DFT results

W0.65Zr0.35S2 (R3m), random alloy | r²SCAN+rVV10 | mixing energy 78.2 meV/atom | interaction parameter 1.031 eV per shared site | net spin moment 0.00 μB/atom | density 6.12 g/cm³ | volume above Vegard's law -0.8 %
CuIn0.375Ga0.625Se2 (I-42d, tetragonal), random mixed crystal | r2SCAN | mixing energy 5.0 meV/atom | interaction parameter 0.085 eV per shared site | density 5.61 g/cm³ | volume above Vegard's law 0.0 %